Simulation summary

[SevenNet-l3i5 (machine-learned potential)] Ni3Sn (P63/mmc), -1.6% (10-10) biaxial strain (remark: without LO-TO splitting): top optical phonon = 275 cm⁻¹
[PBEsol] TiFeCoSi (F-43m), -0.75% (001) biaxial strain: calculated band gap = 0.00 eV
[r2SCAN] Al5PAs3Sb (R3m): calculated band gap = 0.73 eV
[HSE06] Ga3AlP2As2 (Fmm2), +3.6% [010]/[001] shear strain: calculated smallest direct gap = 1.982 eV
[PET-OMAD-S (machine-learned potential)] Hg2Be2SSe3 (P3m1), at the lattice parameters of Cd2Be2SSe3 (remark: without LO-TO splitting): top optical phonon = 606 cm⁻¹
[MS1] CsRbSrSe2O8 (R3m): volume = 17.9 Å³ per atom
[WC] α-B (R-3m), +0.75% [11-20] uniaxial strain: calculated band gap = 1.51 eV [measured: unstrained B (phase not stated): band gap = 1.6 eV]
[PET-OMAD-S (machine-learned potential)] CaAuPtGe2 (I-4m2) (remark: without LO-TO splitting): top optical phonon = 254 cm⁻¹
[rVV10] InSb3Se3Te3 (Pm): volume = 30.8 Å³ per atom
[mBJ] half-Heusler TiIrAs (F-43m): calculated smallest direct gap = 1.390 eV
[HSE06] ordered Ge0.25Si0.75 (I-42d), +1.5% [100] uniaxial strain: lowest optical phonon at the zone centre (negative if imaginary) = 123.0 cm⁻¹
[r2SCAN] InS (Pnnm), -0.5% biaxial strain in the (100) plane: longest distance from S to its first shell of neighbours = 2.554 Å, strain normal to the (100) plane = 1.039 %
[HSE06] ordered Sn0.5Si0.5O2 (I-4), -1.2% [100] uniaxial strain: lattice constant c = 7.884 Å, density = 3.195 g/cm³, mean distance to the nearest neighbour = 1.672 Å, shortest distance from O to its first shell of neighbours = 1.621 Å, longest distance from O to its first shell of neighbours = 1.622 Å, mean transverse strain = 0.117 %
[AM05] Ta2VMo (Fm-3m): lowest optical phonon at the zone centre (negative if imaginary) = 154.4 cm⁻¹
[PET-OMat-S (machine-learned potential)] TaNbCuNi (P4mm): lowest optical phonon at the zone centre (negative if imaginary) = 117.9 cm⁻¹
[HISS+SOC] Ta2Ti2GeSi (P4mm), +0.75% shear strain between [110] and [001]: calculated band gap = 0.00 eV